First-principles data

| compound | space group | case | method | remark | result |
|---|---|---|---|---|---|
| ordered GaSe0.75S0.25 | - | sheet | r2SCAN meta-GGA | doubtful | valence band maximum below the vacuum level 6.17 eV |
| HfMoN2 | P-3m1 | - | DFT (PBEsol) | - | min. optical phonon freq. at Γ (imag. as negative) 157.1 cm^-1 |
| SbBN2 | P-3m1, #164 | - | DFT-LDA | - | average volume per atom 13.7 Å^3/atom |
| GaCaGeH | P3m1, #156 | - | DFT-LDA | - | min. optical phonon freq. at Γ (imag. as negative) 154.7 cm^-1 |